Formula & Theory & Remark & Maximum Al–I bond distance in the adsorbate [Å] \\
\hline
Al(CH$_{3}$CH(CH$_{2}$)CH$_{3}$)I2* on Al/Sc-terminated Al$_{3}$Sc(111) & rev-vdW-DF2 & some starts fell apart, so it may be short-lived & 2.84 \\